Crystal & Symmetry & Functional & Remark & Energy of mixing ΔE_mix (reference states: Ga5P3Se3 and Al5P3Se3, both in space group Pmm2) [meV per atom] \\
\hline
Ga3Al2P3Se3 & Pm, monoclinic & optB88-vdW & doubtful: it includes the strain energy of another functional's geometry & -3.882 \\